DFT results

* hexagonal NiTe, (10-10) facet, 13.8 Å slab: GGA-PBEsol density of states within about 0.2 eV of the Fermi level 0.615 states/eV per atom